DFT results

WMo2Ru5 (Fmm2), neutral W vacancy, 32-atom cell | HSE06 hybrid DFT | density of states within about 0.4 eV of the Fermi energy 0.696 states/eV per atom
Ti6NbZrSi8 (P2/m), V_Ti^0 (site 1 of 4), 32-atom host supercell | DFT (PBEsol) | density of states within about 0.4 eV of the Fermi energy 0.641 states/eV per atom
Ti2PdN (R-3m), neutral Ti-on-Pd antisite, 28-atom cell | MS-PBEl (remark: doubtful: the average over energy may be far from the value at the Fermi level itself, and can even change the other way) | density of states within about 0.4 eV of the Fermi energy 0.646 states/eV per atom
AlZn3Cu4Ca2 (P-4m2), Cu_Zn^0 (4-fold site), 30-atom host supercell | HISS | density of states within about 0.4 eV of the Fermi energy 0.341 states/eV per atom
Fe5Co3B4 (Amm2), Ru substituting for Fe (next to 4 B, 5 Co and 6 Fe), 1 in 15 | DFT (PBEsol) | density of states within about 0.4 eV of the Fermi energy 0.854 states/eV per atom | near-EF spin polarization -23.05 % | total spin magnetic moment of the cell 33.49 μ_B | highest spin magnetic moment among all atomic sites 1.972 μ_B
In8AuY2 (Cmmm), Zr_Y, on 1 of 6 sublattice sites | r2SCAN meta-GGA | density of states within about 0.4 eV of the Fermi energy 0.411 states/eV per atom
Ni2Nb (I4/mmm), V_Ni^0, 27-atom host supercell | HISS | density of states within about 0.4 eV of the Fermi energy 0.352 states/eV per atom
Hf4CN (I-4m2) | vdW-DF-cx | density of states within about 0.4 eV of the Fermi energy 0.461 states/eV per atom
Al2Ta2Ti3C3 (R3m), Hg_Al (next to 6 Al, 3 Ta and 3 Ti), on 1 of 8 sublattice sites | vdW-DF2 | density of states within about 0.4 eV of the Fermi energy 0.376 states/eV per atom
Sc4In2O (I4/mmm) | MS-PBEl | density of states within about 0.4 eV of the Fermi energy 0.557 states/eV per atom
A15 PdV3, Ga_Pd, doped with 12.5% gallium | HSE06 hybrid DFT | density of states within about 0.4 eV of the Fermi energy 0.670 states/eV per atom
MoAs2 (C2/m), Ca_Mo, on 1 of 12 sublattice sites | DFT (PBEsol) | density of states within about 0.4 eV of the Fermi energy 0.389 states/eV per atom
SnCu2Zr (P63/mmc), Sc_Zr, on 1 of 8 sublattice sites | DFT (PBEsol) | density of states within about 0.4 eV of the Fermi energy 0.223 states/eV per atom
WCo2Ni (P4/mmm) | WC | density of states within about 0.4 eV of the Fermi energy 0.839 states/eV per atom
Zn2RhBa (R3m) | DFT (PBEsol) | density of states within about 0.4 eV of the Fermi energy 0.514 states/eV per atom
CuZr4As (P4/mcc), Pd_Cu, on 1 of 4 sublattice sites | HISS | density of states within about 0.4 eV of the Fermi energy 0.624 states/eV per atom
InZr4Te8 (R-3m), In_Te^0 (3-fold site), 26-atom host supercell | optB88-vdW | density of states within about 0.4 eV of the Fermi energy 0.541 states/eV per atom
SnZnNbTi (Pmmm), Pb_Sn, on 1 of 8 sublattice sites | DFT (PBEsol) | density of states within about 0.4 eV of the Fermi energy 0.526 states/eV per atom
La5SiTe4 (I4/m) | DFT-LDA | density of states within about 0.4 eV of the Fermi energy 0.500 states/eV per atom
AlNiZr (P-62m), Au_Ni (6-fold site), doped with 11.1% gold | DFT-LDA | density of states within about 0.4 eV of the Fermi energy 0.579 states/eV per atom
6R-TaSe2, Hf_Ta (site 2 of 2), doped with 25% hafnium | DFT-LDA | density of states within about 0.4 eV of the Fermi energy 0.504 states/eV per atom
Ga7Ni5Sc (C2) | DFT (PBEsol) (remark: doubtful: the average over energy may be far from the value at the Fermi level itself, and can even change the other way) | density of states within about 0.4 eV of the Fermi energy 0.511 states/eV per atom
Sn5Pd2La4 (C2/m), Y_La (15-fold site), on 1 of 12 sublattice sites | r2SCAN+SOC | density of states within about 0.4 eV of the Fermi energy 0.474 states/eV per atom
AgZn2Ga (R3m), In substituting for Zn (site 1 of 2), 25% In | vdW-DF3-opt2 | density of states within about 0.4 eV of the Fermi energy 0.305 states/eV per atom
Mn2FeS4 (Cm) | r2SCAN meta-GGA | density of states within about 0.4 eV of the Fermi energy 0.308 states/eV per atom | near-EF spin polarization -2.78 % | highest spin magnetic moment among all atomic sites 4.155 μ_B
CoMo6Ti (C2/m), V_Mo^0 (next to 1 Co, 10 Mo and 3 Ti), 24-atom host supercell | HSE06 hybrid DFT | density of states within about 0.4 eV of the Fermi energy 0.639 states/eV per atom | near-EF spin polarization 9.35 % | total spin magnetic moment of the cell 6.788 μ_B | highest spin magnetic moment among all atomic sites 2.118 μ_B
Sc4Mg5Ca (P4/mmm), V_Mg^0 (site 3 of 3), 40-atom host supercell | DFT (PBEsol) | density of states within about 0.4 eV of the Fermi energy 1.139 states/eV per atom
Al4CuAg (P3m1) | HSE06 hybrid DFT | density of states within about 0.4 eV of the Fermi energy 0.268 states/eV per atom
Pt2La7Te2 (Imm2), K_La (3-fold site), on 1 of 21 sublattice sites | r2SCAN+SOC | density of states within about 0.4 eV of the Fermi energy 0.969 states/eV per atom
ZrRu2Si2 (I4/mmm), neutral Si-on-Zr antisite, 25-atom cell | DFT (PBEsol) | density of states within about 0.4 eV of the Fermi energy 0.491 states/eV per atom
Sn3Ge3Si8 (P1), V_Si^0 (site 1 of 8), 42-atom host supercell | r2SCAN meta-GGA | density of states within about 0.4 eV of the Fermi energy 0.138 states/eV per atom
Ti4NbAl11 (P4mm) | MS1 | density of states within about 0.4 eV of the Fermi energy 0.400 states/eV per atom